Simulation summary

compound  symmetry  theory  remark  lattice parameter a [Å]  c [Å]  volumetric mass density [g/cm3]  mean NN distance [Å]  expt.
MoMnSr2O6  I4/m  PBEsol  doubtful  5.469  7.757  6.042  2.072  MoMnSr2O6 ((NH4)3FeF6 type, Fm-3m): density = 5.516 g/cm³ (X-ray density)